* H-terminated Ge(111) (one H per surface Ge atom), etch step (*Ge)Si(OH)3 + HF(g) → *GeH + SiF(OH)3(g) (HF breaking the last Si-Ge back bond), cell area 1.25 nm²: HSE06-D3(BJ)//r2SCAN+rVV10 with a ωB97M-V cluster correction (remark: not checked against measurements) reactant adsorption energy (negative if bound) -0.48 eV, ΔE_rxn with reactants and products at infinite separation -1.08 eV, final-state energy relative to the separated reactants (products still adsorbed) -1.37 eV, energy required to desorb the volatile reaction product 0.29 eV
* α-quartz SiO2(10-10) with 7.6 vicinal silanols per nm², etch step (*O)3Si(OH) + H2O(g) → (*O)2Si(OH)2 + *OH (H2O breaking the Si-O back bond, with a neighbouring group of the surface as the proton's relay), 1.31 nm² cell: RPBE//r2SCAN+rVV10 (remark: not checked against measurements) reactant adsorption energy (negative if bound) -0.26 eV, product energy minus the sum of the isolated reactant energies 2.18 eV, reaction energy ΔE at the best site identified (product minus isolated reactants) 0.33 eV
* fluorinated alpha-Al₂O₃(0001), 10.2 F/nm², ligand transfer F* + Zn(C2H5)2 → C2H5* + ZnF(C2H5), which hands C2H5 to a top Al atom (originally bonded to 2 O and 2 F), 1.37 nm² supercell: RPBE//r2SCAN+rVV10 (remark: not checked against measurements; the starting site has a lower form) adsorption energy before reaction (negative if bound) 0.50 eV, ΔE (separated reactants → separated products) 0.57 eV, E(adsorbed products) − E(separated reactants) 0.36 eV, energy of the desorbed gaseous product relative to its adsorbed state 0.21 eV
* (100)-oriented β-ZrF₄ surface, ligand transfer F* + TiCl4 → Cl* + TiFCl3, which hands Cl to a top Zr atom (originally bonded to 6 F; already with 2 Cl in place of as many F), 1.54 nm² supercell: RPBE//r2SCAN+rVV10 (remark: not checked against measurements) adsorption energy before reaction (negative if bound) 0.80 eV
* 4H-SiC(0001), with one H on each top Si atom, etch step (*C)2Si(OH)2 + H2O(g) → (*C)Si(OH)3 + *CH (H2O breaking the Si-C back bond; once the site has reacted with 1 H2O), 0.98 nm² cell: HSE06-D3(BJ)//r2SCAN+rVV10 (remark: not checked against measurements; on the hexagonally stacked one of this polytype's two terraces) reactant adsorption energy (negative if bound) -0.39 eV, product energy minus the sum of the isolated reactant energies -0.43 eV
* bare cubic TaN(100), distorted, reaction MoO2Cl2 → MoO2Cl* + Cl* (dissociative adsorption), 1.54 nm² supercell: RPBE//r2SCAN+rVV10 (remark: not checked against measurements; its electronic state is in doubt; other bonds change too; the ideal slab's distortion is peculiar to this cell) adsorption energy before reaction (negative if bound) -4.03 eV, reaction energy with the separated reactants as the zero of energy, to the product -3.06 eV
* unpassivated Si(111)-2×2 with adatoms and rest atoms, etch step SOCl2(g) → Cl (on 1 Si) + SOCl (on 1 Si) (SOCl2 breaking its S-Cl bond), 1.54 nm² supercell: r2SCAN+rVV10 (remark: not checked against measurements) adsorption energy before reaction (negative if bound) -0.59 eV, reaction energy with the separated reactants as the zero of energy -2.98 eV, energy of the lowest-lying product found for the same dissociation relative to the separated reactants (connectivity may differ from that written) -3.17 eV
* β-Si₃N₄(0001) with respective NH₂ and NH surface densities of 6.0 and 6.0 nm⁻², reaction N-Ti(NMe2)3* + N2H4 → N-Ti(NMe2)2(NHNH2)* + HNMe2 (co-reactant's ligand exchange; following N-H* + Ti(NMe2)4 → N-Ti(NMe2)3* + HNMe2; the grafted Ti is bonded to one NH of the surface), cell area 1.50 nm²: HSE06-D3(BJ)//r2SCAN+rVV10 with a ωB97M-V cluster correction (remark: not checked against measurements) reactant adsorption energy (negative if bound) -0.61 eV, reaction energy with reactants and products at infinite separation -0.05 eV, energy change on going from infinitely separated reactants to surface-bound products, before any desorb 0.08 eV, energy change on desorption of the product molecule (adsorbed → gas) -0.14 eV
* (011̄2) facet of InF₃, ligand transfer F* + AlCl(CH3)2 → Cl* + AlF(CH3)2, which hands Cl to a top In atom (originally bonded to 6 F; already with 1 Cl in place of as many F), 1.17 nm² supercell: ωB97M-V//r2SCAN+rVV10 (remark: not checked against measurements) adsorption energy before reaction (negative if bound) -2.11 eV
* bare Re(0001) facet, reaction WCl5 → WCl4* + Cl* (dissociative adsorption), 1.05 nm² supercell: RPBE//r2SCAN+rVV10 (remark: not checked against measurements) adsorption energy before reaction (negative if bound) -2.36 eV, reaction energy with the separated reactants as the zero of energy, to the product -2.31 eV, ΔE_rxn from the separated reactants to the product, at the most favourable site found -2.86 eV
* α-AlF₃(011̄2), six-coordinated site, ligand transfer F* + AlH(CH3)2 → H* + AlF(CH3)2, which hands H to a top Al atom (originally bonded to 6 F), 1.92 nm² supercell: RPBE//r2SCAN+rVV10 (remark: not checked against measurements) adsorption energy before reaction (negative if bound) -1.51 eV, ΔE (separated reactants → separated products) -0.11 eV, E(adsorbed products) − E(separated reactants) -1.75 eV, energy of the desorbed gaseous product relative to its adsorbed state 1.64 eV
* amorphous Si2N2O with 1.7 NH2, 3.4 OH and 3.4 NH per nm², reaction NH2* + MeOH → OMe* + NH3 (surface group's replacement), cell area 1.18 nm²: RPBE//r2SCAN+rVV10 (remark: not checked against measurements; a more strongly bound state lies off this path; one patch of a glass that a learned potential made; the gas binds more strongly elsewhere, from where a barrier would be higher) reactant adsorption energy (negative if bound) -0.28 eV
* otherwise adsorbate-free InN(112̄0) surface, reaction NH3(g) + Cl* → NH2* + HCl(g) (exchange with a surface group; the molecule's H atom bonds to the surface group's Cl atom, and the rest of the molecule stays on the surface) at a surface In atom, neighbouring N site occupied by H, cell area 1.40 nm²: r2SCAN+rVV10 (remark: not checked against measurements; the reference surface relaxed to a lower form; the surface rearranged as it relaxed) adsorption energy before reaction (negative if bound) -1.76 eV, energy of the separated products relative to the separated reactants 1.32 eV
* m-HfO₂(001), clean surface, etch step CH2F2(g) → CH2F (on 1 Hf and 1 O) + F (on 2 Hf), with the surface's Hf-O parted (CH2F2 breaking its C-F bond), 1.06 nm² supercell: r2SCAN+rVV10 (remark: not checked against measurements; the surface is metastable, as it has a lower form) adsorption energy before reaction (negative if bound) -0.83 eV, reaction energy with the separated reactants as the zero of energy -3.52 eV
* CdF2(111), ligand transfer F* + SiHCl(CH3)2 → Cl* + SiHF(CH3)2, which hands Cl to a top Cd atom (originally bonded to 7 F), 1.50 nm² cell: rev-vdW-DF2//r2SCAN+rVV10 (remark: not checked against measurements) adsorption energy before reaction (negative if bound) -0.41 eV, ΔE (separated reactants → separated products) -1.09 eV, E(adsorbed products) − E(separated reactants) -1.40 eV, energy of the desorbed gaseous product relative to its adsorbed state 0.31 eV
* LaF3(0001), ligand transfer F* + SiHCl3 → Cl* + SiHFCl2, which hands Cl to a top La atom (originally bonded to 9 F), 1.33 nm² cell: rev-vdW-DF2//r2SCAN+rVV10 (remark: not checked against measurements; other bonds change too) adsorption energy before reaction (negative if bound) -0.54 eV, ΔE (separated reactants → separated products) -0.55 eV, E(adsorbed products) − E(separated reactants) -0.91 eV, energy of the desorbed gaseous product relative to its adsorbed state 0.35 eV